## rhombohedral CoGe(BO3)2 [R-3]
PBE+U results
remark: the magnetic order is undecided
net moment: 0.0 μB/atom

## LiCl·6H2O [P-4]
r2SCAN+D3 results
theoretical least direct gap: 4.37 eV